Calculated properties

(100) V$_{4}$AlC$_{4}$ surface (space group #87) by GGA-PBEsol → work function 4.32 eV
(211) LuFe$_{4}$Si$_{2}$ surface (space group #58) by r²SCAN → work function 4.18 eV
(201) Cu$_{2}$Au$_{5}$Al surface (space group #55) by r²SCAN → work function 5.03 eV
(100) NaHgAs surface (space group #62) by r²SCAN+rVV10 → work function 2.81 eV
(110) HfPd6V surface (space group Fm-3m, #225) by r²SCAN → work function 4.27 eV
YNi2 (space group Cmcm), (010) surface, no spin by r²SCAN → work function 2.41 eV
(31$\bar{1}$) ZnSn$_{2}$Sb$_{2}$ surface (space group #12) by r²SCAN+rVV10 → work function 4.84 eV
(110) Fe$_{4}$Rh$_{3}$Pd surface (space group #123) by r²SCAN → work function 4.70 eV
(011) CoPd$_{5}$Si$_{2}$ surface (space group #2) by r²SCAN → work function 4.69 eV
CrB (space group Cmcm), (131) surface by r²SCAN → work function 4.20 eV [observed: CrB (Cmcm): work function 3.02 eV (extrapolated to 0 K from linear high-temperature dependence)]
(110) Mn$_{6}$GaSiC$_{2}$ surface (space group #225) by r²SCAN → work function 3.66 eV
(102) Ni$_{5}$Pd$_{2}$Cu surface (space group #123) by GGA-PBEsol → work function 4.88 eV
Pd8Pb (space group I4/mmm), (211) surface by r²SCAN → work function 4.62 eV
V3CoNi2Si3 (space group Pnma), (120) surface by r²SCAN → work function 4.65 eV
(10$\bar{1}$0) Nb$_{2}$Fe surface (space group #164) by r²SCAN → work function 3.88 eV
(010) NaZnBi surface (space group #62) by r²SCAN+rVV10 → work function 3.55 eV
(11$\bar{2}$0) NbV$_{3}$Cr$_{4}$Al$_{4}$ surface (space group #164) by r²SCAN → work function 4.66 eV
Fe3Co4 (space group C2/m), (40-1) surface by r²SCAN → work function 4.87 eV
(102) MnFePd$_{2}$ surface (space group #123) by r²SCAN → work function 4.59 eV
(105) Hf$_{3}$Zn$_{2}$ surface (space group #139) by r²SCAN → work function 4.34 eV
(111) FeNi$_{2}$Ge$_{3}$ surface (space group #62) by GGA-PBEsol → work function 4.75 eV
(01$\bar{1}$5) Y$_{2}$Co$_{3}$Ru surface (space group #166) by r²SCAN → work function 3.33 eV
LiFe2Ga4 (space group P4/mmm), (110) surface by r²SCAN → work function 3.62 eV
(111) FeIr$_{2}$Be surface (space group #225) by r²SCAN → work function 4.96 eV